Calculated properties

## Fe4Au2Pd (Cmmm, orthorhombic)
EAM (force field) results
lowest optical phonon frequency at Γ (imaginary shown as negative): 25.82 cm⁻¹

## SnCoAu2 (F-43m, cubic)
MACE-MPA-0 (machine-learned potential) results
lowest optical phonon frequency at Γ (imaginary shown as negative): 84.18 cm⁻¹

## ordered Ge0.875Si0.125 (P-4m2, tetragonal), +1% axial strain in the [100] direction
r2SCAN results
lowest optical phonon frequency at Γ (imaginary shown as negative): 80.65 cm⁻¹

## Rh3Pu (Pm-3m, cubic), +3.6% (111) biaxial strain
PET-OMat-S (machine-learned potential) results
lowest optical phonon frequency at Γ (imaginary shown as negative): 71.68 cm⁻¹

## orthorhombic BeSiN2, under uniaxial strain of -2.4% in the [010] direction, other dimensions fixed
PBEsol results
lowest optical phonon frequency at Γ (imaginary shown as negative): 288.5 cm⁻¹
average high-frequency dielectric constant: 4.592
mean long-wavelength refractive index: 2.143

## Al3Cu3Ir (R3m, rhombohedral)
SevenNet-l3i5 (machine-learned potential) results
lowest optical phonon frequency at Γ (imaginary shown as negative): 51.94 cm⁻¹

## Mo2SnC (R3m)
PET-OMAD-S (machine-learned potential) results
lowest optical phonon frequency at Γ (imaginary shown as negative): 94.25 cm⁻¹

## RuCoF6 (P312, trigonal)
MACE-MPA-0 (machine-learned potential) results
lowest optical phonon frequency at Γ (imaginary shown as negative): 113.3 cm⁻¹

## FeRuIrMgC (Pmmm, orthorhombic)
MACE-MPA-0 (machine-learned potential) results
remark: not the ground state
lowest optical phonon frequency at Γ (imaginary shown as negative): 86.60 cm⁻¹

## InFeRuV (F-43m, cubic)
HSE12s results
lowest optical phonon frequency at Γ (imaginary shown as negative): 192.3 cm⁻¹

## GaCuPdLa (R3m, rhombohedral)
PBEsol results
lowest optical phonon frequency at Γ (imaginary shown as negative): 69.49 cm⁻¹

## AlNaTe2 (I-42d, tetragonal)
r2SCAN results
lowest optical phonon frequency at Γ (imaginary shown as negative): 40.10 cm⁻¹

## Al6Ga2Co (P-62m, hexagonal)
PBEsol results
lowest optical phonon frequency at Γ (imaginary shown as negative): 95.99 cm⁻¹

## Ni8CoFe3 (Cmmm, orthorhombic)
PET-OMat-S (machine-learned potential) results
lowest optical phonon frequency at Γ (imaginary shown as negative): 104.0 cm⁻¹

## α-UNa2O4, under +3% shear between [010] and [100]
PBEsol results
lowest optical phonon frequency at Γ (imaginary shown as negative): 55.65 cm⁻¹
average high-frequency dielectric constant: 3.835
mean long-wavelength refractive index: 1.958

## Mo3Pt12Al (P4/mmm)
PET-OMat-S (machine-learned potential) results
lowest optical phonon frequency at Γ (imaginary shown as negative): 43.59 cm⁻¹

## Tl2PdF6 (P-3m1, trigonal)
BEEF-vdW results
lowest optical phonon frequency at Γ (imaginary shown as negative): 27.04 cm⁻¹

## C10H16N4O4 (P21/c, monoclinic), P = 2 GPa
PET-OMat-S+D3(BJ) (machine-learned potential) results
lowest optical phonon frequency at Γ (imaginary shown as negative): -156.8 cm⁻¹

## Hf2V3Mo2 (R-3m)
PBEsol results
lowest optical phonon frequency at Γ (imaginary shown as negative): 77.58 cm⁻¹

## LuBiO4 (I41/amd)
PET-MAD-S 1.6+D3(BJ) (machine-learned potential) results
lowest optical phonon frequency at Γ (imaginary shown as negative): -62.12 cm⁻¹

## Ta5Rh (C2/m)
MACE-MPA-0 (machine-learned potential) results
lowest optical phonon frequency at Γ (imaginary shown as negative): 96.58 cm⁻¹

## Ga2Hf2C (R-3m, rhombohedral)
PBEsol results
lowest optical phonon frequency at Γ (imaginary shown as negative): 70.20 cm⁻¹

## PbAlNi (F-43m, cubic)
PBEsol results
lowest optical phonon frequency at Γ (imaginary shown as negative): 174.2 cm⁻¹

## RuN3O3Br (P63mc, hexagonal)
PET-MAD-S 1.6+D3(BJ) (machine-learned potential) results
lowest optical phonon frequency at Γ (imaginary shown as negative): -125.6 cm⁻¹